Within r2SCAN+SOC, Ba4Sr8Mg3In in I4mm (remark: doubtful: it includes the strain energy of another functional's geometry) is found to have a formation energy of -0.1 eV/atom.
Within r2SCAN meta-GGA, monoclinic Rb2TlTb3S6 (rubidium thallium terbium sulfide) in C2/m is found to have a formation energy of -2.1 eV/atom.
Within HSE06 hybrid DFT, orthorhombic AgGaSTe in I2_12_12_1 is found to have a formation energy of -0.5 eV/atom.
Within rev-vdW-DF2, Hf3SnS4Se2Te2 in Cm is found to have a formation energy of -1.1 eV/atom.